{"formula": "α-cristobalite SiO2(101) with 4.9 single silanols per nm²", "case": "band of the Si-Si stretch of Si bonded to three Cl and Si (mixed with the symmetric Si-Cl stretch of Cl bonded to Si; one mode per cell) at the reacting site after the step O-SiMe3* + Si2Cl6 → O-Si(SiCl3)Cl2* + SiMe3Cl (earlier: SiMe3(NMe2) binds at O-H and loses NMe2 as HNMe2; SiCl3 = trichlorosilyl), 1.6 nm² cell", "xc": "PBEsol", "remark": "not checked against measurements; the product may have lower forms", "infrared intensity per cell for polarization perpendicular to the surface [km/mol]": 0.1}